Calculated properties

| formula | space group | functional | remark | lowest optical phonon at the zone centre (negative if imaginary) [cm⁻¹] |
|---|---|---|---|---|
| FeCo2Zn | Fm-3m | DFT (r2SCAN) | - | 212.2 |
| Co4 Rh1 Ti1 | F-43m | DFT (r2SCAN) | doubtful | 114.8 |